Formula	Space group	Case	Functional	Remark	Result
Al(C$_{2}$H$_{5}$)$_{3}$F* → Al(C$_{2}$H$_{5}$)$_{2}$F* + C$_{2}$H$_{5}$* on Al/Ir-terminated IrAl(110)	-	-	harmonic transition-state theory on RPBE//rev-vdW-DF2	a bond is so stretched that an adsorbate may be little more than its pieces	log10 of the forward rate coefficient in s⁻¹ at 200 °C 13.0; log10 of the forward rate coefficient in s⁻¹ at 300 °C 13.1; log10 of the forward rate coefficient in s⁻¹ at 400 °C 13.1
Rh	Fm-3m	Ag on Rh's site	optB86b-vdW on r2SCAN geometries	not checked against measurements	Ag defect formation energy (reference: elemental bulk Ag) 1.06 eV
bare W(110) surface	-	bis(ethylbenzene)molybdenum adsorbed on a full inhibitor layer of bis(dimethylamino)dimethylsilane (bound by SiMe2(NMe2)2 → SiC4H12N* + C2H6N*; 1.3 per nm²), less one molecule per cell,, 1.48 nm² of surface per supercell	transition-state theory on rev-vdW-DF2//r2SCAN+rVV10	not checked against measurements; a structure isn't fully relaxed; crowded by its periodic images; with estimated vibrations	Arrhenius desorption activation energy of the intact molecule at 250 °C 2.65 eV; log10 of the first-order rate constant for molecular desorption in s⁻¹ at 150 °C -11.7; log10 of the first-order rate constant for molecular desorption in s⁻¹ at 250 °C -5.7; log10 of the first-order rate constant for molecular desorption in s⁻¹ at 350 °C -1.6
gaseous (dimethylamino)silane (SiH3(NMe2))	-	Si atom (bonded to 3 H and N), isolated molecular species	PBEsol ΔSCF on r2SCAN+rVV10 geometries	-	Si 2p3/2 BE (vs. E$_{vac}$, one-point calibration to experiment) 106.68 eV; silicon 2p3/2 core-electron binding energy shift (ΔCEBE) from Si bonded to 4 H in gaseous SiH$_{4}$ -0.42 eV